crystal; symmetry; theory; result; observed
Li2RbPSe4; I-42m; r²SCAN; "density 3.556 g/cm³; ⟨dNN⟩ 2.474 Å; cell parameter a 6.941 Å; lattice parameter c 8.649 Å; ⟨dNN⟩ for Se 2.214 Å"; -
Ti3Pt3Sn2Si; P3m1; r²SCAN; "density 9.768 g/cm³; ⟨dNN⟩ 2.577 Å; cell parameter a 4.293 Å; lattice parameter c 10.59 Å; average distance from the Sn site to its 4 nearest neighbors 2.668 Å"; -
monoclinic Cd2GeO4; C2/m; r²SCAN; "density 7.351 g/cm³; ⟨dNN⟩ 1.973 Å; cell parameter a 10.55 Å; b-axis lattice constant 3.068 Å; lattice parameter c 5.689 Å; ∠(a, c) of the conventional cell 117.6 deg"; Cd2GeO4 (olivine, Pnma): density 6.4 g/cm³ (direct density measurement)
tetragonal Ag2MgGeTe4; I-4; PBEsol; "density 5.506 g/cm³; ⟨dNN⟩ 2.673 Å; cell parameter a 6.313 Å; lattice parameter c 12.46 Å; average distance from the Ag site to its 4 nearest neighbors 2.745 Å"; -
Sc2CoNi5B4; Cmmm; r²SCAN; "density 6.558 g/cm³; ⟨dNN⟩ 2.178 Å; cell parameter a 4.788 Å; b-axis lattice constant 8.357 Å; lattice parameter c 6.146 Å; average distance from Co to its 4 nearest neighbors 2.051 Å"; -
tetragonal IrAuSn4; P4/mmm; r²SCAN; "density 10.32 g/cm³; ⟨dNN⟩ 2.795 Å; cell parameter a 4.592 Å; lattice parameter c 6.589 Å; average distance from the Ir site to its 8 nearest neighbors 2.779 Å"; -
trigonal LiSi; P3m1; r²SCAN+D3(BJ); "density 1.749 g/cm³; ⟨dNN⟩ 2.465 Å; cell parameter a 3.780 Å; lattice parameter c 5.374 Å; average Li-site bond length (first coordination sphere) 2.588 Å"; LiSi (I41/a): density 1.852 g/cm³
trigonal ordered In0.5Al0.5P0.75As0.25; P3m1; r²SCAN; "density 3.966 g/cm³; ⟨dNN⟩ 2.447 Å; cell parameter a 4.041 Å; lattice parameter c 13.36 Å; average distance from the In site to its 4 nearest neighbors 2.546 Å"; -
Zr6CoSe2; P-62m; r²SCAN; "density 7.287 g/cm³; ⟨dNN⟩ 2.738 Å; cell parameter a 7.496 Å; lattice parameter c 3.579 Å; average Zr-site bond length (first coordination sphere) 3.057 Å"; -
tetragonal Be2CuInTe4; I-42m; r²SCAN; "density 5.562 g/cm³; ⟨dNN⟩ 2.539 Å; cell parameter a 5.927 Å; lattice parameter c 12.01 Å; average distance from the In site to its 4 nearest neighbors 2.782 Å"; -
Ag3TiF7; Cm; r²SCAN; "density 5.632 g/cm³; ⟨dNN⟩ 2.051 Å; cell parameter a 7.610 Å; b-axis lattice constant 7.376 Å; lattice parameter c 6.114 Å; ∠(a, c) of the conventional cell 119.9 deg"; -
orthorhombic Cd3S2Se; Immm; r²SCAN; "density 6.259 g/cm³; ⟨dNN⟩ 2.728 Å; cell parameter a 3.913 Å; b-axis lattice constant 5.545 Å; lattice parameter c 11.75 Å; average distance from the Cd site to its 6 nearest neighbors 2.770 Å"; -